Formula, Space group, Method, Result, experimental value
TlCdMoF7, "Cmcm, orthorhombic", HSE06, calculated least direct gap 3.80 eV, -
NaSr3UO6, "R-3c, rhombohedral", HSE06, calculated least direct gap 4.05 eV, -
Ni5Nb(PO4)6, "R3, rhombohedral", HSE06, calculated least direct gap 1.05 eV, -
YSF, P63/mmc, HSE06, calculated least direct gap 4.36 eV; calculated band gap with spin-orbit coupling 3.55 eV, -
CaEu3N2H2, "Cm, monoclinic", HSE06, calculated least direct gap 0.97 eV, -
KNbB2O6, "Pmn2_1, orthorhombic", HSE06, calculated least direct gap 5.15 eV; calculated band gap with spin-orbit coupling 4.91 eV, -
zinc tantalate (ZnTa2O6), "P321, trigonal", r2SCAN, calculated least direct gap 3.80 eV; calculated band gap with spin-orbit coupling 3.60 eV, ZnTa2O6 (Pbcn): band gap 4.36 eV
yttrium monoxide (YO), "P-3m1, trigonal", HSE06, calculated least direct gap 1.43 eV; calculated band gap with spin-orbit coupling 1.15 eV, -
BaCaCdCl6, "P-31c, trigonal", r2SCAN+rVV10, calculated least direct gap 5.12 eV, -
Ca3Si8P14, "P2_1/c, monoclinic", HSE06, calculated least direct gap 1.94 eV; calculated band gap with spin-orbit coupling 1.52 eV, -
CeZr2GeO8, "I-42m, tetragonal", HSE06, calculated least direct gap 3.52 eV; calculated band gap with spin-orbit coupling 3.34 eV; calculated least direct gap with spin-orbit coupling 3.34 eV, -
NaGaGe, "P6_3/mmc, hexagonal", r2SCAN, calculated least direct gap 0.80 eV, -
Cs2TlWCl6, "Fm-3m, cubic", r2SCAN+U+rVV10, calculated least direct gap 3.84 eV; calculated band gap with spin-orbit coupling 3.22 eV, -
Ac2ScMoO6, "P2_1/c, monoclinic", HSE06, calculated least direct gap 3.01 eV, -
BaTc2O8, "C2/m, monoclinic", r2SCAN, calculated least direct gap 3.69 eV, -
Rb4PoS, R-3m, HSE06, calculated least direct gap 2.27 eV; calculated band gap with spin-orbit coupling 1.66 eV; calculated least direct gap with spin-orbit coupling 1.66 eV, -